Calculated properties

- Cu3Sn (P6_3/mmc, No. 194), r2SCAN-relaxed structure: HSE06 + Boltzmann transport with a constant mean free path (remark: the same calculation in r2SCAN missed its lab check) Hall carrier concentration n_H at 295 K (from the magnitude of the mean R_H) 3.79 ×10²² cm⁻³, μ_Hall/ℓ (T = 295 K, MFP ℓ in nm) 1.65 cm²/(V s)
- Cu2As (P4/nmm, No. 129), r2SCAN-relaxed structure: r²SCAN with spin–orbit coupling + Boltzmann transport with a constant mean free path (remark: the same calculation in r2SCAN missed its lab check) Hall carrier concentration n_H at 295 K (from the magnitude of the mean R_H) 7.48 ×10²² cm⁻³, μ_Hall/ℓ (T = 295 K, MFP ℓ in nm) 0.799 cm²/(V s)
- Y5Ge3C (P6_3/mcm, No. 193), r2SCAN-relaxed structure: r²SCAN + Boltzmann transport with a constant mean free path (remark: this method missed its lab check; so anisotropic that a polycrystal's value can lie far from the mean) Hall carrier concentration n_H at 295 K (from the magnitude of the mean R_H) 0.847 ×10²² cm⁻³, μ_Hall/ℓ (T = 295 K, MFP ℓ in nm) 2.35 cm²/(V s)
- ZrCo2Si2 (I4/mmm, No. 139), r2SCAN-relaxed structure: PBEsol + Boltzmann transport with a constant mean free path (remark: the same calculation in r2SCAN missed its lab check) Hall carrier concentration n_H at 295 K (from the magnitude of the mean R_H) 31.2 ×10²² cm⁻³, μ_Hall/ℓ (T = 295 K, MFP ℓ in nm) 0.163 cm²/(V s)
- CsCl-type LiAg (Pm-3m), r2SCAN structure: r²SCAN with spin–orbit coupling + Boltzmann transport with a constant mean free path (remark: the same calculation in r2SCAN missed its lab check) Hall carrier concentration n_H at 295 K (from the magnitude of the mean R_H) 5.23 ×10²² cm⁻³, μ_Hall/ℓ (T = 295 K, MFP ℓ in nm) 1.21 cm²/(V s)
- Au3Zn (R2), structure relaxed with r2SCAN, axes chosen so that a > b > c: HSE06 + Boltzmann transport with a constant mean free path (remark: the same calculation in r2SCAN missed its lab check) Hall carrier concentration n_H at 295 K (from the magnitude of the mean R_H) 1.31 ×10²² cm⁻³, μ_Hall/ℓ (T = 295 K, MFP ℓ in nm) 2.32 cm²/(V s)
- C15 LuRh2 (Fd-3m), r2SCAN structure: r²SCAN + Boltzmann transport with a constant mean free path (remark: this method missed its lab check; the bands' parts of the mean Hall coefficient nearly cancel, so unequal scattering could change even its sign) Hall carrier concentration n_H at 295 K (from the magnitude of the mean R_H) 3.72 ×10²² cm⁻³, μ_Hall/ℓ (T = 295 K, MFP ℓ in nm) 1.10 cm²/(V s)
- ZrAs (Fm-3m), r2SCAN structure: HSE06 + Boltzmann transport with a constant mean free path (remark: the same calculation in r2SCAN missed its lab check; the lattice has imaginary phonons at 295 K in one or more functionals) Hall carrier concentration n_H at 295 K (from the magnitude of the mean R_H) 3.46 ×10²² cm⁻³, μ_Hall/ℓ (T = 295 K, MFP ℓ in nm) 1.75 cm²/(V s)
- La4Al5Br2 (Cmmm), r2SCAN structure, axes c < a < b: PBEsol + Boltzmann transport with a constant mean free path (remark: the same calculation in r2SCAN missed its lab check; so anisotropic that a polycrystal's value can lie far from the mean) Hall carrier concentration n_H at 295 K (from the magnitude of the mean R_H) 1.74 ×10²² cm⁻³, μ_Hall/ℓ (T = 295 K, MFP ℓ in nm) 0.794 cm²/(V s)
- Lu2CoGa8 (P4/mmm, No. 123), r2SCAN-relaxed structure: HSE06 + Boltzmann transport with a constant mean free path (remark: the same calculation in r2SCAN missed its lab check; so anisotropic that a polycrystal's value can lie far from the mean) Hall carrier concentration n_H at 295 K (from the magnitude of the mean R_H) 2.01 ×10²² cm⁻³, μ_Hall/ℓ (T = 295 K, MFP ℓ in nm) 2.22 cm²/(V s)
- C14 Laves phase KPb2, r2SCAN-relaxed structure: PBEsol + Boltzmann transport with a constant mean free path (remark: the same calculation in r2SCAN missed its lab check) Hall carrier concentration n_H at 295 K (from the magnitude of the mean R_H) 5.00 ×10²² cm⁻³, μ_Hall/ℓ (T = 295 K, MFP ℓ in nm) 0.558 cm²/(V s)
- CaIrIn4 (Pmma), r2SCAN structure, axes b < c < a: LAK + Boltzmann transport with a constant mean free path (remark: the same calculation in r2SCAN missed its lab check) Hall carrier concentration n_H at 295 K (from the magnitude of the mean R_H) 0.948 ×10²² cm⁻³, μ_Hall/ℓ (T = 295 K, MFP ℓ in nm) 2.20 cm²/(V s)
- Sr2N (R-3m, No. 166), r2SCAN-relaxed structure: LAK + Boltzmann transport with a constant mean free path (remark: the same calculation in r2SCAN missed its lab check; without dispersion, so weakly bound layers or chains may lie too far apart; so anisotropic that a polycrystal's value can lie far from the mean) Hall carrier concentration n_H at 295 K (from the magnitude of the mean R_H) 1.57 ×10²² cm⁻³, μ_Hall/ℓ (T = 295 K, MFP ℓ in nm) 1.06 cm²/(V s)
- La4C2Cl5 (Immm, No. 71), r2SCAN-relaxed structure, a < b < c: LAK + Boltzmann transport with a constant mean free path (remark: the same calculation in r2SCAN missed its lab check; without dispersion, so weakly bound layers or chains may lie too far apart; may not be converged; so anisotropic that a polycrystal's value can lie far from the mean; numerically unsure, as it hardly conducts in one direction) Hall carrier concentration n_H at 295 K (from the magnitude of the mean R_H) 0.637 ×10²² cm⁻³
- MnP-type MoAs (Pnma, No. 62), r²SCAN geometry, b < a < c setting: r²SCAN with spin–orbit coupling + Boltzmann transport with a constant mean free path (remark: the same calculation in r2SCAN missed its lab check) Hall carrier concentration n_H at 295 K (from the magnitude of the mean R_H) 2.17 ×10²² cm⁻³, μ_Hall/ℓ (T = 295 K, MFP ℓ in nm) 1.50 cm²/(V s)
- LuNiSn4 (Cmmm, No. 65), at the r2SCAN equilibrium geometry, lattice constants ordered a < c < b: r²SCAN + Boltzmann transport with a constant mean free path (remark: this method missed its lab check; the bands' parts of the mean Hall coefficient nearly cancel, so unequal scattering could change even its sign; so anisotropic that a polycrystal's value can lie far from the mean) Hall carrier concentration n_H at 295 K (from the magnitude of the mean R_H) 2.56 ×10²² cm⁻³, μ_Hall/ℓ (T = 295 K, MFP ℓ in nm) 1.24 cm²/(V s)